Formula  System  Method  Remark  NQCC C_Q for ¹⁷O [MHz]
amorphous InGaZnO4  O atom (bonded to 3 Ga; 3.80 Å from the defect) at interstitial H (charge +1; as a hydroxyl; nearest metals Zn at 2.5 Å, Zn at 2.5 Å, In at 2.6 Å, Zn at 2.7 Å and Ga at 3.1 Å)  LAK on r2SCAN geometries  such values missed their lab check; a learned potential made the glass; includes a lasting rearrangement of the glass  3.56